Calculated properties

Q: What does r2SCAN meta-GGA give for a Ga atom (bonded to 5 O; 2.77 Å from the defect) at an O vacancy (charge 0; the missing O was bonded to 3 Ga; nearest metals Ga at 1.5 Å, Ga at 1.6 Å, Ga at 2.8 Å, Ga at 3.1 Å and Ga at 3.7 Å) in amorphous Ga-Zn oxide (Ga:Zn = 5:1) (remark: not checked against measurements; a learned potential made the glass; with the core hole its sign may differ)?
A: The Ga 1s XPS binding energy shift (initial-state approximation) referenced to the mean of all Ga sites in the defect-free film is 0.54 eV and the initial-state Ga 1s core-level shift (CLS) from the same atom's binding energy in the pristine structure is 0.22 eV.